Calculated properties

According to r2SCAN, ScAlB10N12 in Imm2 (remark: doubtful: it includes the strain energy of another functional's geometry) has an energy of mixing from AlB5N6 and ScB5N6 in the P-62m structure of 18.15 meV/atom.